Computed values

formula  symmetry  method  result
orthorhombic C6H11N2O4P  No. 20  r2SCAN + spin-orbit coupling  valence-band spin splitting 1 meV; conduction-band spin splitting 0.00 meV
α-LiUO2(AsO4)  -  r2SCAN + spin-orbit coupling  valence-band spin splitting 0.00 meV; valence-band spin-splitting strength α_v 0.00 eV Å; conduction-band spin splitting 0.00 meV; coefficient α of the linear-in-k spin splitting in the conduction band 0.00 eV Å
triclinic ordered AgTe0.5S0.5  No. 1  r2SCAN + spin-orbit coupling  valence-band spin splitting 100 meV; conduction-band spin splitting 50 meV
orthorhombic Ca2InGaO5  No. 36  r2SCAN + spin-orbit coupling  valence-band spin splitting 2 meV; conduction-band spin splitting 0.00 meV
LaP2  P21/c  r2SCAN + spin-orbit coupling  valence-band spin splitting 0.00 meV; valence-band spin-splitting strength α_v 0.00 eV Å; conduction-band spin splitting 0.00 meV; coefficient α of the linear-in-k spin splitting in the conduction band 0.00 eV Å
monoclinic La4N2Te2Se  No. 12  r2SCAN + spin-orbit coupling  valence-band spin splitting 0.00 meV; valence-band spin-splitting strength α_v 0.00 eV Å; conduction-band spin splitting 0.00 meV; coefficient α of the linear-in-k spin splitting in the conduction band 0.00 eV Å
monoclinic Na2Ba3(CN2)4  No. 14  r2SCAN + spin-orbit coupling  valence-band spin splitting 0.00 meV; valence-band spin-splitting strength α_v 0.00 eV Å; conduction-band spin splitting 0.00 meV; coefficient α of the linear-in-k spin splitting in the conduction band 0.00 eV Å
rhombohedral BiCO3  No. 166  r2SCAN + spin-orbit coupling  valence-band spin splitting 0.00 meV; valence-band spin-splitting strength α_v 0.00 eV Å; conduction-band spin splitting 0.00 meV; coefficient α of the linear-in-k spin splitting in the conduction band 0.00 eV Å
hexagonal Ba3Rh2MoO9  No. 194  r2SCAN + spin-orbit coupling  valence-band spin splitting 0.00 meV; valence-band spin-splitting strength α_v 0.00 eV Å; conduction-band spin splitting 0.00 meV; coefficient α of the linear-in-k spin splitting in the conduction band 0.00 eV Å
triclinic Li8Be5(BO3)6  No. 2  r2SCAN + spin-orbit coupling  valence-band spin splitting 0.00 meV; valence-band spin-splitting strength α_v 0.00 eV Å; conduction-band spin splitting 0.00 meV; coefficient α of the linear-in-k spin splitting in the conduction band 0.00 eV Å
orthorhombic Ag2TiGeO5  No. 36  r2SCAN + spin-orbit coupling  valence-band spin splitting 47 meV; conduction-band spin splitting 0.00 meV
Be2SiO4  R-3  r2SCAN + spin-orbit coupling  valence-band spin splitting 0.00 meV; valence-band spin-splitting strength α_v 0.00 eV Å; conduction-band spin splitting 0.00 meV; coefficient α of the linear-in-k spin splitting in the conduction band 0.00 eV Å